non-crystalline In–Ga–Zn oxide with [In]:[Ga]:[Zn] = 5:1:6, O atom (bonded to 4 Zn; 3.23 Å from the defect) at an O vacancy (charge +2; the missing O was bonded to 2 In and 2 Zn; nearest metals Zn at 2.1 Å, In at 2.2 Å, In at 2.6 Å, Zn at 2.8 Å and Zn at 3.1 Å)
functional: DFT-r2SCAN
remark: not checked against measurements; a learned potential made the glass; without the cell's charged background, about 0.2 eV higher per unit of positive charge; with the core hole its sign may differ
initial-state ΔBE(O 1s) vs. the O mean in the defect-free film: 0.18 eV
O 1s binding energy shift in the initial-state approximation, relative to the same atom without the defect: 0.23 eV

(2×2) phase of fcc-site O on Ir(111) at 1/4 ML coverage, C atom (bonded to 3 F, and to O of the surface) of intact adsorbed CF3, coverage 0.98 per nm²
functional: r2SCAN ΔSCF on r2SCAN+rVV10 geometries
remark: its lab check passed, but had no case like this; a bond of the surface opens
C 1s BE (vs. E_F, one-point calibration to experiment): 291.40 eV

Si(100)-(2×1), with one OH and one H on each dimer, and every OH on the same side of the row, Ni atom (in C10H10Ni; bonded to 8 C) of reacted NiCp2 (inserted into a surface Si-Si bond), coverage 0.85 per nm²
functional: HSE06 ΔSCF on r2SCAN+rVV10 geometries
remark: its lab check passed, but had no case like this; the surface is metastable, as it has a lower form; its calibration, in a metal, may not carry over; other products may be lower; less sure for a transition metal in a compound
binding energy E_b of the nickel 2p3/2 level with respect to the vacuum level of the surface without adsorbates (calibrated to one measured line): 858.62 eV

amorphous HfO2 on an amorphous InGa3Zn2O8 substrate, Ga vacancy with added 2 H (charge +2; spin moment 1 μB; 2.3 Å into the amorphous InGa3Zn2O8 from the interface; nearest its centre are In at 1.5 Å, O at 1.7 Å and O at 1.9 Å) in a stack
functional: PBEsol on HSE06 geometries
remark: atoms' shifts narrowly missed their lab check; one small model of the interface; includes a wider rearrangement of the stack; an unsure alignment; atoms move off their sites; the passivant doesn't stay bonded at the defect
defect-induced initial-state Ga 2p CLS of a single atom at 5.7 Å from the centre of the defect: -0.13 eV
defect-induced initial-state O 1s CLS of a single atom at 5.9 Å from the centre of the defect: 0.25 eV

β-Ga2O3 (space group C2/m), Ca on Ga's site next to interstitial Li, charge +1, spin 1/2, on the Ga site with 6 O at a mean 2.00 Å, about C1 symmetry
functional: DD-PBE0 on HSE06 geometries
total calcium spin population: 0.00 electrons
total gallium spin population: -0.01 electrons
total lithium spin population: 0.00 electrons
total oxygen spin population: 1.02 electrons

β-Si3N4(0001) with 6.0 NH2 and 6.0 NH per nm², band of the antisymmetric N-H stretch of weakly hydrogen-bonded NH2 bonded to Hf and Si (one mode per cell) at the reacting site before the step N-Hf(NH2)(NEtMe)2* + NH3 → N-Hf(NH2)2(NEtMe)* + HNEtMe (earlier: Hf(NEtMe)4 binds at N-H and loses NEtMe as HNEtMe, then NH3 replaces the grafted group's NEtMe with NH2, releasing HNEtMe), 1.5 nm² cell
functional: r2SCAN+rVV10
mean internuclear distance r of the bonds taking part in the stretch: 1.016 angstrom
Cartesian IFC between the bonded atoms in the bond direction: 40.3 eV/Å²
H···N hydrogen bond distance: 2.58 angstrom

zinc-blende InP, complex of a substitutional Si impurity at the In site and a substitutional Be impurity at the In site, charge 0, Cs symmetry, local vibrational mode: the 5th highest of 12 found about its light atoms
functional: DFT-r2SCAN
remark: further local modes may be missing; the cell may be too small
isotopic shift Δν in the harmonic approximation (³⁰Si relative to ²⁸Si at the Si atom of the defect): -7.7 cm⁻¹

alpha-Al2O3 (space group R-3c, #167), complex of an O self-interstitial and an O self-interstitial, charge +2, C1 symmetry, local vibrational mode: the highest of 2, mainly a stretch of O-O
functional: DFT-r2SCAN
remark: its lab check passed, but had no case like this
harmonic isotopic frequency shift on replacing ¹⁶O with ¹⁸O at both O sites of the defect: -31.3 cm⁻¹
change in harmonic vibrational wavenumber when one ¹⁶O located 1.34 Å from the defect's oxygen is replaced by ¹⁸O: -32.1 cm⁻¹

the gas-phase dissociative electron attachment e⁻ + BMe2(NC4H8) → BMe2⁻ + NC4H8, ligand: pyrrolidino
functional: CCSD(T)//ωB97X-D3(BJ)
remark: not checked against measurements
thermochemical threshold E_th(0 K): 5.20 eV

non-crystalline In–Ga–Zn oxide with [In]:[Ga]:[Zn] = 2:3:1, Ga atom (bonded to 5 O at 1.83 to 2.10 Å), defect-free, quenched sample 8
functional: r2SCAN with semicore states
remark: such values missed their lab check; a learned potential made the glass
⁷¹Ga NMR quadrupolar coupling parameter C_Q: -28.1 MHz

Ge solute at the (10-13)[1-210] symmetrical tilt grain boundary in hcp Ru, one solute atom per 0.67 nm²
functional: RPBE
remark: only its sign in r2SCAN was checked against measurements
Rice-Wang ΔW_sep per solute, most favorable free-surface site on either side of the fracture (< 0 embrittling): -1.39 eV

the reaction Rh(cyclo[CCHCHCHCH])(CH2CHCHCH2)* → Rh(CH2CHCHCH2)* + cyclo[CCHCHCHCH]* on Rh(111)
functional: harmonic transition-state theory on r2SCAN+rVV10//rev-vdW-DF2
remark: the same calculation in rev-vdW-DF2 missed its lab check on barriers; an adsorbate's ring lies on the surface, and has nearly left its metal; the slab's lower magnetic state isn't used
log10 of the forward rate constant in s⁻¹ at 200 °C: 2.8
log10 of the forward rate constant in s⁻¹ at 300 °C: 4.5
log10 of the forward rate constant in s⁻¹ at 400 °C: 5.7